When LaNpN$_{3}$ (No. 74) is calculated with DFT-r2SCAN, the largest atomic moment is 1.21 μB, the magnetisation is 0.00 T and the lead of parallel spins over the best other order is -41 meV per magnetic atom.
When Co$_{13}$Ni$_{10}$B$_{6}$ (No. 225) is calculated with DFT-r2SCAN, the net magnetic moment is 0.80 μB per atom.